Calculated properties

(100)-oriented orthorhombic In$_3$N$_2$P surface in #44, 7.4 Å film by r2SCAN+D4 -> surface energy 1.10 J/m²